Calculated properties

[DFT (r2SCAN)] ZnGa6Al (Amm2, orthorhombic): colour CIELAB (L*) = 93, colour CIELAB (a*) = -1, colour CIELAB (b*) = -2, colour CIELAB (C*) = 2
[DFT (r2SCAN)] Pd7Zn3 (C2/m, monoclinic): interband ε2 (3 eV) = 10, interband ε2 (5 eV) = 5.3
[DFT (r2SCAN)] CmBN2 (R-3c, rhombohedral): sizes of spin moments (with spin-orbit coupling, Cm) = 6.29 μB
[DFT (r2SCAN)] Zr3CoRh2 (Cmmm, orthorhombic): mean Bader basin volume (Zr) = 13.9 Å³, mean Bader basin volume (Co) = 17.9 Å³, mean Bader basin volume (Rh) = 22.2 Å³
[r²SCAN+U shifted to the HSE06 gap] FeSe2O5 (Pbcn, orthorhombic): onset of direct absorption at 1 per μm = 2.98 eV, calculated onset above band gap = 0.15 eV, onset of direct absorption at 10 per μm = 4.67 eV, direct absorption at 589 nm = 0.00 per μm, efficiency of an ideal solar cell 0.5 μm thick by direct absorption = 3.9 %
[r²SCAN+rVV10 shifted to the HSE06 gap] K2TlRhCl6 (R-3, rhombohedral): refractive index at 589 nm (across c) = 2.14, refractive index at 589 nm (along c) = 2.07
[DFT (r2SCAN)] BaAg2Al4 (Cmmm): resistivity times mean free path along worst axis = 27.9 ×10⁻¹⁶ Ω m²
[DFT (r2SCAN)] Ag2(NH3)(N5)2 (P2_1/c, monoclinic): energy above hull = 390 meV/atom, cohesive energy = 3.79 eV/atom, density = 3.21 g/cm³